First-principles data

Compound, Symmetry, System, Theory, Remark, Result
Cs₂ThH₂S₄, "P-1, no. 2", -, MACE-MPA-0 (machine-learned potential), -, incompressibility 17 GPa
Mo₃Se₂S₂Te₂, "Cm, no. 8", -, vdW-DF2, doubtful, electron effective mass m* 1.03 m_e
MnFe₃PtNi₃, "Imm2, no. 44", "Zn on the Ni site (site 2 of 3), 8.33% Zn doping", HSE12s, -, DOS within ~0.4 eV of E_F 0.279 states/eV per atom; spin polarization near E_F -28.43 %; M_tot per cell 65.73 μ_B; largest atomic spin magnetic moment 4.050 μ_B
Lu₄Zr₃O₁₂, "P1, no. 1", -, DFT-PBEsol, -, total (electronic + ionic) dielectric constant 21
SnGe₂, "Pmm2, no. 25", "In on the Sn site (site 2 of 4), site fraction 1/8", optB88-vdW, -, DOS within ~0.4 eV of E_F 0.110 states/eV per atom
Rb₂ZnTe₂, "Ibam, no. 72", "As on the Te site, site fraction 1/12", DFT-r2SCAN, -, ΔE_sub 1.9 eV
TiAu₂Sn, "P4/mmm, no. 123", "neutral Ti-on-Au antisite, 32-atom host supercell, chemical potentials taken from the elemental phases", DFT-HSE06, doubtful: it includes the strain energy of another functional's geometry, energy of formation -0.6 eV
Fe₂Si, "P4/mmm, no. 123", "(110) surface, 7.8-Å-thick slab", DFT-PBEsol, -, DOS within ~0.2 eV of E_F 1.006 states/eV per atom; spin polarization near E_F -16.37 %; largest atomic spin magnetic moment 2.712 μ_B